{"formula": "ruthenium dioxide (RuO2)", "sg": "P42/mnm, No. 136", "case": "C at a vacancy trap on the O sublattice", "xc": "RPBE on rescaled r²SCAN geometries", "remark": "not checked against measurements; run without spin, though r2SCAN would give the crystal moments", "log10 of the vacancies per host atom needed to trap half of the C (100 °C)": -37.4, "log10 of the vacancies per host atom needed to trap half of the C (400 °C)": -20.9, "log10 of the vacancies per host atom needed to trap half of the C (800 °C)": -13.2}